The reaction Al(CF3COO)3* → Al vacancy + Al(CF3COO)3(g) at a top Al atom (originally bonded to 5 F) on α-AlF3(01-12) at its fivefold site (1.92 nm² cell) was studied in HSE06-D3(BJ)//r2SCAN+rVV10 (remark: not checked against measurements; a state may be metastable), where its E_des(etch product) equals 4.74 eV.